{"formula": "Ti2NbSb", "sg": "P4/mmm", "xc": "TM", "remark": "doubtful: it includes the strain energy of another functional's geometry", "formation energy from the elements [eV/atom]": -0.45}
{"formula": "Li4SO3H4", "sg": "Pm", "xc": "DFT (PBEsol)", "formation energy from the elements [eV/atom]": -1.38}
{"formula": "CsCrSe2", "sg": "R-3m, No. 166", "xc": "DFT (r2SCAN)", "formation energy from the elements [eV/atom]": -1.07}
{"formula": "Rb2RuCl4Br2", "sg": "I4/mmm, No. 139", "xc": "DFT (r2SCAN)", "formation energy from the elements [eV/atom]": -1.43}
{"formula": "Y4SbP2Bi", "sg": "P4/mmm, No. 123", "xc": "LAK", "remark": "doubtful: it includes the strain energy of another functional's geometry", "formation energy from the elements [eV/atom]": -1.27}
{"formula": "V2Pd3", "sg": "Cmcm, No. 63", "xc": "rev-vdW-DF2", "remark": "doubtful: it includes the strain energy of another functional's geometry", "formation energy from the elements [eV/atom]": -0.19}
{"formula": "Pt2Ni12Si7", "sg": "P-6, No. 174", "xc": "DFT (r2SCAN)", "formation energy from the elements [eV/atom]": -0.51}
{"formula": "Mg2Hf2Ti", "sg": "I4/mmm", "xc": "DFT (LDA)", "remark": "doubtful: it includes the strain energy of another functional's geometry", "formation energy from the elements [eV/atom]": 0.04}
{"formula": "GaAl3As2Sb2", "sg": "P3m1, No. 156", "xc": "hybrid DFT (HSE06)", "formation energy from the elements [eV/atom]": -0.37}
{"formula": "PtNiCu3", "sg": "Imm2, No. 44", "xc": "DFT (r2SCAN)", "formation energy from the elements [eV/atom]": -0.03}
{"formula": "Ir2CoPtGe4Si4", "sg": "P2/m", "xc": "PET-OMat-S (machine-learned potential)", "formation energy from the elements [eV/atom]": -0.31}
{"formula": "Cs2MgBr4", "sg": "I4/mmm, No. 139", "xc": "DFT (r2SCAN)", "formation energy from the elements [eV/atom]": -2.04}